Computed values

We ran r²SCAN on Ca4ZnIn3 [P4/mmm] and found that its states at the Fermi level is 0.42 per eV per atom. We ran r²SCAN on Y2In3Si2 [C2/m] and found that its states at the Fermi level is 0.27 per eV per atom. We ran r²SCAN on YScPd [Pnma] and found that its states at the Fermi level is 1.06 per eV per atom. We ran r²SCAN on La2MnAgN [P4/mmm] and found that its states at the Fermi level is 0.75 per eV per atom. When EuMn2O5 [Pbam] is calculated with r²SCAN+U, the states at the Fermi level is 0.24 per eV per atom. We ran r²SCAN on Co4AgGa5 [P4/mmm] and found that its states at the Fermi level is 0.29 per eV per atom. We ran r²SCAN+rVV10 on La2Te [I4/mmm] and found that its states at the Fermi level is 0.88 per eV per atom. When Ni25Ge9 [P-3] is calculated with r²SCAN, the states at the Fermi level is 0.63 per eV per atom. We ran r²SCAN on Y2AsO [Pmmn] and found that its states at the Fermi level is 0.33 per eV per atom. When Rb2MgUTe4 [P2/m] is calculated with r²SCAN+rVV10, the states at the Fermi level is 0.28 per eV per atom. When Fr2TaPo3O12 [R-3m] is calculated with r²SCAN, the states at the Fermi level is 0.18 per eV per atom. We ran r²SCAN on MnFe [P-3m1] and found that its states at the Fermi level is 0.86 per eV per atom. When SrLa2Ag2 [P4/mbm] is calculated with r²SCAN, the states at the Fermi level is 1.28 per eV per atom. We ran r²SCAN on Ti2WP2 [P4/mbm] and found that its states at the Fermi level is 0.50 per eV per atom. We ran r²SCAN on Cr2N [P-31m] and found that its states at the Fermi level is 0.42 per eV per atom. We ran r²SCAN+rVV10 on SrLa2Te3 [Immm] and found that its states at the Fermi level is 0.51 per eV per atom. When Hf5NbSi4 [P4/m] is calculated with r²SCAN, the states at the Fermi level is 0.52 per eV per atom. We ran r²SCAN on Zr6Co2Rh [Immm] and found that its states at the Fermi level is 0.77 per eV per atom. We ran r²SCAN+rVV10 on Cs3Ag2CaCl9 [P-3m1] and found that its states at the Fermi level is 0.31 per eV per atom. When Dy2NiSn6 [Cmmm] is calculated with r²SCAN, the states at the Fermi level is 0.32 per eV per atom. When BiFeTaO6 [P4_2nm] is calculated with r²SCAN+U, the states at the Fermi level is 0.062 per eV per atom. We ran r²SCAN on EuMoON2 [P1] and found that its states at the Fermi level is 0.68 per eV per atom. When Ca2Cu2Al3 [C2/m] is calculated with r²SCAN, the states at the Fermi level is 0.40 per eV per atom. When YPd6Au2 [P4_2/mnm] is calculated with r²SCAN, the states at the Fermi level is 0.39 per eV per atom.